Crystal, Space group, Case, Method, Remark, Result
amorphous 10:1:1 indium-gallium-zinc oxide, -, "In atom (bonded to 5 O at 2.14 to 2.21 Å), defect-free, quenched sample 4", r2SCAN with semicore states, "such values missed their lab check, which had only other elements; a learned potential made the glass", ¹¹⁵In quadrupolar coupling constant C_Q 201 MHz
carbon, "Fd-3m, No. 227", "ordered substitutional alloy with N occupying 1/16 of the C sites, neutral C15N cell of symmetry R3m, in shear on (111) along [11-2], other stresses relaxed", DFT (r2SCAN), "the cell distorts with no load, and only one orientation of that was followed", Cauchy shear stress τ under 1.4% shear deformation 6.44 GPa; Cauchy shear stress τ under 3.5% shear deformation 15.7 GPa; Cauchy shear stress τ under 5.2% shear deformation 22.9 GPa; Cauchy shear stress τ under 6.1% shear deformation 26.2 GPa; Cauchy shear stress τ under 7% shear deformation 29.4 GPa; Cauchy shear stress τ under 8.8% shear deformation 34.6 GPa
gas-phase ion-pair formation e⁻ + LaCl3(NHMe2) → LaCl3⁻ + HNMe2⁺ + e⁻, -, -, ωB97M-V//ωB97X-D3(BJ), not checked against measurements, 0 K thermochemical threshold energy 8.27 eV
"bare Al(110) following nitrogen adsorption, 8.9 × 10¹⁴ cm⁻² N added", -, "removal of one surface atom as Al(g), 0.90 nm² cell", rev-vdW-DF2//r2SCAN+rVV10, "not checked against measurements; a rebuilt layer, which a real surface needn't reach; an upper bound", "removal energy at the easiest site found, with any ligands taken from the surface 3.59 eV"
freestanding (101)-oriented tetragonal ZrO2 (P42/nmc) thin film with a thickness of 5 cation layers, -, "indexed on a 3.6 × 3.6 × 5.2 Å cell, at +1.5% biaxial strain, bare", r2SCAN+rVV10, not checked against measurements, total energy of the uncleaved crystal at matching strain relative to that of undeformed monoclinic bulk (space group P21/c) 71.5 meV per cation
"(Be, Si)-codoped w-AlN with Be on 8.33% and Si on 8.33% of cation sites", -, "stress-free, one quasi-random Al40Be4Si4N48 cell", r2SCAN+rVV10, -, "mean Z*⊥(Al), perpendicular to c 2.54 e; Z*33(Al), mean, with axis 3 along c 2.70 e; mean Z*⊥(Be), perpendicular to c 1.79 e; Z*33(Be), mean, with axis 3 along c 1.88 e; mean Z*⊥(Si), perpendicular to c 3.09 e; Z*33(Si), mean, with axis 3 along c 3.23 e"
breaking of the germanium-germanium bond in GeF3-GeH3 (a molecular model of germanium) by liquid water, -, "3 further explicit waters, in pure water, associative path", LC-ωPBE-D3(BJ)/SMD//B3LYP-D4, this method missed its lab check; the change with temperature is unreliable; ωB97M-V's barriers for Ge and SiGe are far above those from measured etch rates, log10 of the reaction rate per bond in 1/s from the Eyring equation for pure water at 80 °C -18.0; log10 of the reaction rate per bond in 1/s from the Eyring equation for pure water at 160 °C -14.0
monoclinic gallium oxide, -, "point defect Zn(Ga), tetrahedral Ga site, charge -1, no free-carrier scattering, 1e20 defects/cm³", HSE06 (partly with r2SCAN force constants) + T-matrix and Boltzmann transport, the same calculation in r2SCAN missed its lab check on dopants that give free carriers; the defect's scattering is probably a little low, defect contribution to the mean phonon scattering rate at 1.5 THz 0.37 ns⁻¹; defect contribution to the mean phonon scattering rate at 2 THz 1.6 ns⁻¹; defect contribution to the mean phonon scattering rate at 3 THz 8.9 ns⁻¹; defect contribution to the mean phonon scattering rate at 4 THz 27 ns⁻¹; defect contribution to the mean phonon scattering rate at 6 THz 45 ns⁻¹